Calculated properties

crystal  case  theory  remark  result
amorphous InGaZnO4 (cooled at 270 K/ps)  random O atom, defect-free  r2SCAN with a full core hole  such values missed their lab check; a learned potential made the glass  normalized first moment of the O K-edge XAS (528 to 548 eV, 1 eV broadening, aligned to the measured ZnO peak), averaged across the 3 sites with bonds to 1 In and 2 Zn 538.52 eV; normalized first moment of the O K-edge XAS (528 to 548 eV, 1 eV broadening, aligned to the measured ZnO peak), averaged across the 3 sites with bonds to 1 In and 3 Zn 538.53 eV
amorphous phase of In-Ga-Zn-O with 5:1:3 cation stoichiometry  random O atom, defect-free  r2SCAN with a full core hole  such values missed their lab check; a learned potential made the glass  center of gravity of the O K-edge absorption from 528 to 548 eV (mean of the 4 sites coordinated to 3 In, 1 eV broadening, energy scale calibrated to the measured ZnO peak) 538.27 eV; normalized first moment of the O K-edge XAS (528 to 548 eV, 1 eV broadening, aligned to the measured ZnO peak), averaged across the 5 sites with bonds to 3 In and 1 Zn 538.26 eV